First-principles data

gaseous ZrC14H28O5 in the saturated vapor over solid Zr2(acac)2(OiPr)6, molecular crystal, space group P-1, 1 formula unit per primitive cell | r2SCAN-D4//rev-vdW-DF2 (remark: the same calculation in rev-vdW-DF2 missed its lab check on differences between like compounds; melting and decomposition are ignored; this method overstates metal-organics' vapor pressures, on average over tenfold; the volume may be wrong, to judge by measurements) | molar fraction at a saturation vapour pressure of 1 Torr: 5.5e-05
solid Cu2(C6H10)2(C2O4) (C6H10 has SMILES CCC#CCC, C2O4 has SMILES O=C([O-])C(=O)[O-]), molecular crystal, space group P21/c, 2 formula units per primitive cell | rev-vdW-DF2 (remark: this method missed its lab check on differences between like compounds; this functional's sublimation energies depend on the pseudopotentials) | static sublimation energy without vibrational contributions: 174.5 kJ/mol | enthalpy of sublimation at 298 K: 170.7 kJ/mol | energy cost of breaking up the lattice into free molecules without geometry relaxation: 183.1 kJ/mol | energy change on relaxing an isolated molecule from its crystal geometry: -8.6 kJ/mol
reaction AlH3(N(CH3)3)* → AlH3* + N(CH3)3* on Al-terminated θ-CuAl2(001) precovered with 2.2 dmap per nm², 1.83 nm² cell, dmap: 1-dimethylamino-2-propoxide | harmonic transition-state theory on optB88-vdW//rev-vdW-DF2 (remark: the same calculation in rev-vdW-DF2 missed its lab check on clean surfaces' barriers; the surface itself rearranges; no saddle, and the path may rise further; may be too fast, as any rise to the separated fragments isn't counted) | log₁₀ of the forward rate constant k$_f$ (s⁻¹) at 200 °C: 12.1 | log₁₀ of the forward rate constant k$_f$ (s⁻¹) at 300 °C: 12.5 | log₁₀ of the forward rate constant k$_f$ (s⁻¹) at 400 °C: 12.7 | log₁₀ of the reaction probability per gas-surface collision at 300 °C, without blocking by the layer: 0.0
gaseous TaCl4(O2CH), name: tetrachloro(formato)tantalum | ωB97M-V//ωB97X-D3(BJ) | energy change of the cation on relaxation from the neutral geometry: -1.07 eV | energy change of the anion on relaxation from the neutral geometry: -0.29 eV
amorphous indium gallium zinc oxide with an atomic ratio of In:Ga:Zn = 3:1:1, In atom (bonded to 5 O; 2.78 Å from the defect) at interstitial H (charge +1; as a hydroxyl; nearest metals In at 2.5 Å, Ga at 2.6 Å, In at 2.7 Å, In at 2.7 Å and In at 2.8 Å) | r2SCAN (remark: not checked against measurements; a learned potential made the glass; without the cell's charged background, about 0.2 eV higher per unit of positive charge; with the core hole its sign may differ) | In 1s binding energy shift without final-state effects, relative to the In average in the defect-free film: 0.22 eV | In 1s BE shift (initial state only, same atom, defective minus pristine): 0.12 eV
pair of neutral P and Ba atoms in vacuum, lowest electronic state identified | scalar-relativistic r2SCAN | energy gap between the two lowest electronic configurations found at 1.4 Å: 0.44 eV | energy gap between the two lowest electronic configurations found at 1.5 Å: 0.77 eV | energy gap between the two lowest electronic configurations found at 2.4 Å: 0.50 eV
bare Mo(110), O atom (bonded to C and Al, and to 2 Mo of the surface) of intact adsorbed AlMe2(OiPr), coverage 0.89 per nm² | PBEsol ΔSCF on r2SCAN+rVV10 geometries (remark: its lab check passed, but had no case like this; at best metastable, as a reacted form is lower) | Fermi-referenced O 1s XPS binding energy calibrated to a single measured peak: 532.23 eV
splitting of chemisorbed AlBr$_2$Cl into adsorbed AlBr$_2$ and a chlorine adatom on Al-terminated Al$_3$Ta(110) | r2SCAN+rVV10//rev-vdW-DF2 (remark: this method puts whole depositions too far uphill) | reaction energy for separately adsorbed reactants and products: 0.48 eV
cubic TaC [Fm$\bar{3}$m, no. 225], Al$_{Ta}$ center | r2SCAN (remark: not checked against measurements) | Al impurity formation energy, referenced to bulk Al and bulk Ta: 1.54 eV
tetragonal Mg$_2$Rh [I4/mmm, no. 139] | HSE06 (remark: not checked against measurements) | total Fermi surface area, summed over both spins: 23.3 Å⁻² | mean Fermi velocity v$_F$: 9.76 ×10⁵ m/s | density of states at the Fermi level: 0.261 states/(eV atom)
free-standing ($\bar{1}$01) slab of monoclinic (P21/c) Hf$_{0.5}$Zr$_{0.5}$O$_2$ with 8 cation layers, plane-by-plane Hf/Zr alternation, 1 × (3 O exchanged for 2 N) per surface, cell area 35 Å² | r2SCAN+rVV10 (remark: not checked against measurements) | effective coordination number (ECN) in cation layer 1 from the surface, top and bottom averaged: 4.9 | effective coordination number (ECN) in cation layer 2 from the surface, top and bottom averaged: 6.3 | effective coordination number (ECN) in cation layer 3 from the surface, top and bottom averaged: 6.8 | effective coordination number (ECN) in cation layer 4 from the surface, top and bottom averaged: 6.8
pair of neutral Sc and Tc atoms in vacuum, interaction energy as a fraction of the bare internuclear repulsion, lowest state identified | scalar-relativistic r2SCAN (remark: not checked against measurements; r2SCAN's free Tc atom has a configuration that isn't the lowest in CCSD(T)) | interatomic screening function at 1.5 Å separation: 0.000432 | interatomic screening function at 1.6 Å separation: 5.81e-05 | interatomic screening function at 1.8 Å separation: -0.000338 | interatomic screening function at 2 Å separation: -0.000479